Computed values

* diamond cubic Si (space group Fd-3m), Ga on Si's site next to Sn on Si's site, charge 0, spin 1/2, about C3v symmetry, nucleus: Si with 3 Si at 2.34 to 2.35 Å and 1 Sn at 2.53 Å, 2.53 Å from the atom with the most spin, mean of 3 alike: HSE06 hybrid DFT (remark: probably depends on the cell's size; the isotropic part lacks core polarization) ²⁹Si principal hyperfine coupling constant (smallest in magnitude) -4.59 MHz, median-magnitude eigenvalue of A(²⁹Si) 5.89 MHz, silicon-29 hyperfine interaction along the principal axis of strongest coupling 6.94 MHz
* 4H-silicon carbide (space group P63mc, no. 186), complex formed by F at an interstitial site and F at an interstitial site, 4H polytype, charge -1, spin 1/2, about Cs symmetry, nucleus: Si with 4 C at 1.89 Å, 3.04 Å from the atom with the most spin: HSE06 hybrid DFT (remark: this charge is never the stable one; the isotropic part lacks core polarization) ²⁹Si principal hyperfine coupling constant (smallest in magnitude) -13.2 MHz, median-magnitude eigenvalue of A(²⁹Si) -13.4 MHz, silicon-29 hyperfine interaction along the principal axis of strongest coupling -15.6 MHz